Computed values

At the r²SCAN level, Na2SeI4 (I4/mmm) shows a volume of 37.9 Å^3/atom. At the vdW-DF3-opt2 level, In4NiCuAg6 (Cm) shows a volume of 17.7 Å^3/atom. According to r²SCAN, Cd3Hg2Te5 (R3m) has a volume of 35.4 Å^3/atom. According to r²SCAN, ZnBa2O2Br2 (C2/m) has a volume of 25.1 Å^3/atom.